diamond cubic Si (space group Fd-3m), Bi on Si's site next to Sb on Si's site, charge 0, atom: Bi with 3 Si at 2.64 to 2.65 Å and 1 Sb at 3.14 Å, part of the defect | PBEsol ΔSCF on r²SCAN geometries (remark: such values missed their lab check, which had only other elements; one k-point can split like atoms by about 0.3 eV; the frozen core may make Bi's shifts too large) | ΔEB(Bi 4f) relative to Bi_Si (q = +1) -0.84 eV